DFT results

When CoZr2Ge (001) (P21/m, No. 11) (13.7 Å thick film) is calculated with DFT-r2SCAN, the vacuum work function is 2.9 eV.
We ran HISS on In4PAs2Sb (100) (I-42m, No. 121) (15.4 Å thick film) (remark: doubtful) and found that its vacuum work function is 4.6 eV.
When NiSbTe (001) (P213, No. 198) (12.5 Å thick film) is calculated with DFT-HSE06, the vacuum work function is 4.7 eV.
When the (11-20) surface of Ru2IrCo (P-6m2) (5.3 Å film) is calculated with DFT-r2SCAN, the vacuum work function is 4.6 eV.
We ran HISS on Zn8Pd (100) (I4/mmm, No. 139) (8.1 Å thick film) and found that its vacuum work function is 3.8 eV.
When rock-salt cerium antimonide (001) (12.5 Å thick film) is calculated with PBEsol+SOC, the vacuum work function is 3.7 eV.
When GaCoFeSi (110) (F-43m, No. 216) (5.9 Å thick film) is calculated with DFT-r2SCAN (remark: doubtful: the cells may be in different spin or electronic states, so their differences needn't come from the stated change), the vacuum work function is 4.9 eV.
When Co3Mn (0001) (R-3m, No. 166) (3.9 Å thick film) is calculated with DFT-r2SCAN, the vacuum work function is 4.7 eV.
We ran DFT-r2SCAN on ZnNi4 (110) (I4/m, No. 87) (11.8 Å thick film) and found that its vacuum work function is 4.4 eV.
We ran DFT-PBEsol on ScYSb2 (11-20) (P-3m1, No. 164) (12.6 Å thick film) and found that its vacuum work function is 4.2 eV.
When ReB2-type ruthenium diboride (10-10) (10.0 Å thick film) is calculated with r2SCAN+rVV10, the vacuum work function is 5.0 eV.
We ran DFT-PBEsol on a film with its surfaces parallel to the (001) planes of CrEuO3 (around 8 Å in thickness) (remark: not the ground state) and found that its vacuum work function is 4.3 eV.
We ran DFT-PBEsol on Ga2Ni4Sr (101) (I4/mcm, No. 140) (5.2 Å thick film) and found that its vacuum work function is 3.3 eV.
When the (001) surface of V2Rh3 (Immm) (20.6 Å film) is calculated with HSEsol, the vacuum work function is 4.0 eV.
We ran DFT-r2SCAN on the (110) surface of MgPtAgGa (F-43m) (8.9 Å film) and found that its vacuum work function is 4.4 eV.
When the (101) surface of Ti2Cr (I4/mmm) (5.8 Å film) is calculated with DFT-PBEsol, the vacuum work function is 3.4 eV.